formula & space group & functional & density of states within about 0.4 eV of the Fermi level [states/eV per atom] \\
\hline
Pd4SiP & Fddd & r2SCAN & 0.534 \\
MoPt₂Si₃ & No. 26 & HSE06 & 0.154 \\